Calculated properties

DFT (PBEsol) predicts that tetragonal Co4Fe (I4/m, #87) has an energy of formation of 0.03 eV per atom.
DFT (LDA) predicts that CoTaO3 (R-3) (remark: doubtful: it includes the strain energy of another functional's geometry) has an energy of formation of -2.13 eV per atom.
DFT (LDA) gives tetragonal CuIr2Ta (I4/mmm, #139) an energy of formation of -0.43 eV per atom.
r2SCAN+D4 predicts that tetragonal Cd4MgTe5 (I-4m2, #119) (remark: doubtful: it includes the strain energy of another functional's geometry) has an energy of formation of -0.64 eV per atom.
vdW-DF2 gives stannite CdAg2GeSe4 an energy of formation of -0.31 eV per atom.
DFT (PBEsol) predicts that trigonal CdYCsI6 (P312, #149) has an energy of formation of -1.36 eV per atom.
hybrid DFT (HSE06) predicts that orthorhombic Zr2HfCN2 (Imm2, #44) has an energy of formation of -1.62 eV per atom.
DFT (r2SCAN) predicts that triclinic Ga2Sb2TeS3Se2 (P1, #1) has an energy of formation of -0.42 eV per atom.